Simulation summary

[GGA-PBEsol] orthorhombic PdNiGe2 in Pmn21, (100)-oriented surface, thickness t = 7.0 Å: surface energy = 1.5 J/m²
[GGA-PBEsol] orthorhombic TaWO4 in Cmmm, (100)-oriented surface, thickness t = 10.5 Å: surface energy = 1.6 J/m²